Crystal  Case  Theory  Remark  Result
a free-standing (011) film of 5 cation layers cut from polar orthorhombic (Pmn21) HfO2  indexed on a 3.4 × 5.1 × 3.8 Å cell, with 2 H2O taken up on each face per 43 Å² cell, faces named by its polarization as cut  r2SCAN+rVV10  not checked against measurements; the film left that phase as it relaxed, and what it became depends on the search  average bond length of 3-fold coordinated O at the positive polar surface 2.12 Å; mean Bader charge of 3-coordinate oxygen at the positively polarised face -1.32 e; average bond length of 4-fold coordinated O at the positive polar surface 2.17 Å; mean Bader charge of 4-coordinate oxygen at the positively polarised face -1.35 e; mean bond distance of OH with 1 neighboring cation at the surface with positive polarization charge 2.09 Å; average Bader charge of OH coordinated to 1 cation on the positively polarized surface -0.69 e
vacuum-separated ZrO₂ (111) slab containing 5 cation layers and constructed from the monoclinic structure (space group P21/c)  O → 2 Cl substitution, 1 per 49 Å² on each side  r2SCAN+rVV10  not checked against measurements  average M–O_3c bond length at the lower-vacuum-level surface 2.16 Å; mean Bader charge on O atoms coordinated by 3 cations on the lower-vacuum-level face -1.33 e; average M–O_4c bond length at the lower-vacuum-level surface 2.20 Å; mean Bader charge on O atoms coordinated by 4 cations on the lower-vacuum-level face -1.35 e
free-standing Hf₀.₅Zr₀.₅O₂ slab (parent phase: polar orthorhombic Pca21, orientation: (001), cation layers: 6)  [001] polar axis, Hf and Zr on alternating atomic planes, adsorption of 2 H₂O per face plus transfer of 1 H⁺ from the positive to the negative face in each 26 Å² cell  r2SCAN+rVV10  not checked against measurements  avg. O bond length (O CN = 3, negative polar face) 2.10 Å; mean atoms-in-molecules (AIM) charge per O atom bonded to 3 cations at the negative (P−) polar face -1.31 e; avg. O bond length (O CN = 4, negative polar face) 2.19 Å; mean atoms-in-molecules (AIM) charge per O atom bonded to 4 cations at the negative (P−) polar face -1.34 e; average cation–OH bond length for 1-fold coordinated OH on the negative polar surface 2.14 Å; average QTAIM charge of OH with 1 cation neighbor at the surface with negative polarization charge -0.69 e
a free-standing (0001) film of 8 cation layers cut from α (corundum, R-3c) Al2O3  indexed on a 4.8 × 4.8 × 13.0 Å cell, with 2 H2O taken up on each face per 20 Å² cell  r2SCAN+rVV10  not checked against measurements  average bond length d_avg of surface O coordinated to 3 metal atoms 1.80 Å; average Bader charge of surface O_3c -1.65 e; ⟨d_M–OH⟩ for 1-coordinate surface OH 1.75 Å; average Bader charge of surface OH bonded to 1 cation -0.80 e; average bond length of surface OH bridging 3 metal atoms 1.93 Å; mean Bader charge of surface μ_3-OH -0.90 e
free-standing (0001) film of 4 cation layers cut from hexagonal (P-3m1) La2O3  Miller indices based on a 3.9 × 3.9 × 6.1 Å unit cell, relaxed in-plane lattice constants, areas taken before relaxation, unpassivated  r2SCAN+rVV10  not checked against measurements  average bond length d_avg of surface O coordinated to 3 metal atoms 2.32 Å; average Bader charge of surface O_3c -1.36 e
freestanding 6-cation-layer (001) slab cleaved from bulk C2/m β-Ga₂O₃  indexed on a 12.2 × 3.0 × 5.8 Å cell, 2×1 cell, with 2 × (O replaced by NH) on each face per 37 Å² cell  r2SCAN+rVV10  not checked against measurements  average bond length d_avg of surface O coordinated to 3 metal atoms 1.90 Å; average Bader charge of surface O_3c -1.30 e; average bond length d_avg of surface O coordinated to 4 metal atoms 2.02 Å; average Bader charge of surface O_4c -1.31 e
free-standing wurtzite (P6_3mc) ZnO(101̄0) slab with 5 cation layers  without adsorbed species  r2SCAN+rVV10  not checked against measurements  average bond length d_avg of surface O coordinated to 3 metal atoms 1.89 Å; average Bader charge of surface O_3c -1.22 e; average bond length d_avg of surface O coordinated to 4 metal atoms 1.95 Å; average Bader charge of surface O_4c -1.25 e
unsupported (001) thin film of I41/amd anatase TiO₂ with a thickness of 6 metal-atom layers  2×2 slab, coverage of 3 HF per 57 Å² on each face  r2SCAN+rVV10  not checked against measurements  average bond length d_avg of surface O coordinated to 3 metal atoms 1.95 Å; average Bader charge of surface O_3c -1.18 e; average bond length of surface OH bridging 2 metal atoms 2.12 Å; mean Bader charge of surface μ_2-OH -0.62 e; ⟨d_M–H₂O⟩ for 1-coordinate surface H₂O 2.12 Å; average Bader charge of surface H₂O bonded to 1 cation 0.08 e